DFT results

With ωB97X-D3(BJ), we obtain for gaseous HfFCl3⁺ (doublet, cation of: trichlorofluorohafnium) a largest Cl–Hf–F bond angle of 117 degrees.
With HSE06 on r²SCAN+rVV10 geometries, we obtain for monoclinic (P21/c) ZrO2 with Al on 6.25% of the cation sites and compensating vacancies on 1.56% of the O sites (clamped to the polar phase's (001) plane at -2% biaxial strain, in its own lowest orientation, one quasi-random Zr30Al2O63 cell) (remark: not checked against measurements) a computed band gap (counting any defect levels) of 5.16 eV.
With HSE06, we obtain for an O vacancy near the interface of amorphous Hf0.5Zr0.5O2 on amorphous SiO2 (0.3 Å into the amorphous Hf0.5Zr0.5O2 from interface 1, at a site bonded to 1 Si + 1 Zr) (remark: one site in one model) a total spin magnetic moment (q = +1) of 1 μB, a closest Si···Zr approach across the vacancy at charge state +1 of 3.31 angstrom and a peak single-atom spin from Hirshfeld population analysis, on Si, in the +1 charge state of 0.51 μB.
With r²SCAN+rVV10, we obtain for wurtzite ZnO containing 50 at.% magnesium relative to total cations ((0001)-oriented film at +2% biaxial strain, single Zn24Mg24O48 special quasirandom structure) an effective coordination number of Zn of 4.0, an average bond distance of Zn to its bonded neighbors of 1.986 angstrom, an effective coordination number of Mg of 4.0, an average bond distance of Mg to its bonded neighbors of 1.977 angstrom, an effective coordination number of O of 4.0 and an average bond distance of O to its bonded neighbors of 1.981 angstrom.